Computed values

potassium thallium fluoride (KTlF$_{4}$) (No. 13) by DD-r2SCANH with spin-orbit coupling -> minimum direct energy gap less the fundamental gap with the dielectric-dependent hybrid DD-r²SCANH 0.00 eV
Li3Sc2S4Cl (R-3m) by HSE06 -> theoretical bandgap 2.64 eV
rubidium sodium oxide (Rb$_{2}$Na$_{4}$O$_{3}$) (No. 164) by r2SCAN+U -> density ρ 3.01 g/cm3, E$_{compound}$ − E$_{competing}$ phases 33 meV per atom
Cs2Cd3SnAs4 (Cm) by r2SCAN+rVV10 -> magnetic moment 0.00 μB per atom